DD-PBE0 on HSE06 geometries run on bixbyite In2O3 [Ia-3], Al on In's site next to Mo on In's site, charge +2, spin 1/2, on the In site with 6 O at a mean 2.18 Å and the In site with 6 O at a mean 2.19 Å, about C1 symmetry, nucleus: In with 6 O at 2.12 to 2.38 Å, 3.35 Å from the atom with the most spin finished: quadrupolar coupling constant C_Q of ¹¹⁵In = -137 MHz, Voronoi atomic spin population ρ = 0.002 electrons